Calculated properties

| Formula | Symmetry | Case | Functional | Remark | Result |
|---|---|---|---|---|---|
| Zn6S2Se3Te | Cm | - | Stillinger-Weber (force field) | - | incompressibility 81 GPa |
| CdNa₂Pb | F4̄3m | - | DFT-LDA | - | incompressibility 34 GPa |
| Pt2SSe3 | P2/m | - | DFT-LDA | - | formation energy from the elements -0.40 eV atom⁻¹ |
| N₈SiZr₅ | F4̄3m | - | PET-OMAD-S (machine-learned potential) | - | volume 12.5 A^3/atom |
| Ga₃N₂P | P3m1 | biaxial ε_∥ = -3%, (0001) plane | DFT (PBE) | - | volume 14.2 A^3/atom |
| AsCd₂I | P3m1 | +4.5% shear deformation between [0001] and [11̄00] | revPBE+D3 | without LO-TO splitting | highest Γ-point phonon frequency 217 cm⁻¹ |
| In5Ga3Te8 | C2 | - | DFT (PBEsol) | - | formation energy from the elements -0.24 eV atom⁻¹ |
| O₆PbSrTi₂ | P4/mmm | biaxial ε_∥ = -1%, (001) plane | MACE-MPA-0 (machine-learned potential) | - | energy difference ΔE with respect to the unstrained lattice 2.605 meV atom⁻¹; average in-plane stress (tensile positive) -3.435 GPa |